{"formula": "tetragonal RbKMg2H6 (rubidium potassium magnesium hydride)", "sg": "#123", "case": "potassium-site barium (Ba_K), 1 in every 4 substituted", "xc": "r2SCAN+SOC", "substitution energy [eV]": 0.05}
{"formula": "monoclinic In2Al3P5 (indium aluminum phosphide)", "sg": "#8", "case": "aluminum-site cadmium (Cd_Al) (site 2 of 3), 1 in every 9 substituted", "xc": "DFT-HSE06", "remark": "doubtful: it includes the strain energy of another functional's geometry", "substitution energy [eV]": 2.42}
{"formula": "Sr2CaPt6PdB2", "sg": "C2/m", "case": "Cu substituting for Pt, 1 in 18", "xc": "DFT-HSE06", "remark": "doubtful: it includes the strain energy of another functional's geometry", "substitution energy [eV]": 1.34}
{"formula": "La2GeI2", "case": "iodine-site selenium (Se_I) in a sheet, 1 in every 14 substituted", "xc": "DFT-PBEsol", "substitution energy [eV]": 0.72}